Calculated properties

Pd(111) (clean surface), surface Pd atom (bonded to 9 Pd, and to O of the adsorbate; level with the adsorbate-free surface's top heavy atom; one of 3 alike) beside reacted H2O2 (split into 2 × OH (on Pd)), at a coverage of 0.95/nm²
functional: r²SCAN+rVV10
remark: other products may be lower
minimum bond distance r_min(Pd–Pd): 2.69 Å
largest bonded Pd–Pd distance: 2.84 Å
distance from surface Pd to the bonded O atom of the adsorbate: 2.07 Å